Computed values

Q: What does HSE06 give for the RbCaCl3 (100) surface (I4/mcm, tetragonal) (d_slab = 14.7 Å)?
A: The IP is 7.99 eV.

Q: What does r2SCAN give for Sr2TiGaO6 (Fm-3m)?
A: The density of electronic states g(E) within roughly 0.4 eV on either side of the Fermi level is 0.574 states/eV per atom.

Task: estimate the PBEsol result for the (100) surface of YScGa (Pnma) (7.6 Å film).
Answer: E_vac − E_F 3.92 eV

Task: estimate the r2SCAN result for Ba3Ag3Al2CdGe6 (F222, orthorhombic).
Answer: density of electronic states g(E) within roughly 0.4 eV on either side of the Fermi level 0.238 states/eV per atom and enthalpy of mixing ΔH_mix from the I-4m2 end members BaAgAlGe2 and BaAgCdGe2 -11.63 meV/atom

Q: What does HSE06 give for a Pb substitutional on Ga in Pt5GaP (P4/mmm, tetragonal) (1/4 substitution)?
A: The substitution energy E_sub is 1.82 eV.

Task: estimate the vdW-DF-cx result for an As substitutional on P in TaPO5 (P4/nmm, tetragonal) (1/8 substitution) (remark: doubtful: it includes the strain energy of another functional's geometry).
Answer: substitution energy E_sub 4.62 eV

Task: estimate the optPBE-vdW result for FePdNi4 (C2/m).
Answer: density of electronic states g(E) within roughly 0.2 eV on either side of the Fermi level 0.912 states/eV per atom, spin polarisation in the vicinity of the Fermi level -66.99 % and max. atomic spin moment m_s 2.812 Bohr magnetons

Q: What does PBEsol give for a Cu substitutional on Bi in Bi2O2Te (I4/mmm, tetragonal) (1/10 substitution)?
A: The density of electronic states g(E) within roughly 0.4 eV on either side of the Fermi level is 0.213 states/eV per atom, the spin polarisation in the vicinity of the Fermi level is -13.24 %, the net magnetic moment of the simulation cell (spin only) is 0.955 Bohr magnetons and the max. atomic spin moment m_s is 0.521 Bohr magnetons.